According to r2SCAN meta-GGA, an O atom (bonded to 1 In, 1 Ga and 1 Zn; 2.66 Å from the defect) at an O vacancy holding one H (charge -1; as H on metal; the missing O was bonded to 2 Ga and 1 Zn; nearest metals Zn at 1.4 Å, Ga at 1.4 Å, Ga at 2.0 Å, Zn at 3.4 Å and Zn at 3.7 Å) in a-InGaZnO4 (cooling rate 3 K/ps) (remark: such values missed their lab check; a learned potential made the glass; it may ionize in a larger cell; metals trap two of the electrons, and in HSE06 such forms are almost never as stable as charge +1) has a quadrupole coupling C_Q of ¹⁷O of 5.32 MHz and a field-gradient asymmetry η of 0.78.